Simulation summary

| Formula | Space group | System | Method | Total magnetic moment change ΔM upon vacancy formation [μ_B] |
|---|---|---|---|---|
| ThMo6S8 | R-3 | neutral S vacancy | r2SCAN+rVV10 | 0.00 |
| Ba4Sr4Bi3SbTe2 | C2 | neutral Te vacancy | r2SCAN+rVV10 | 0.00 |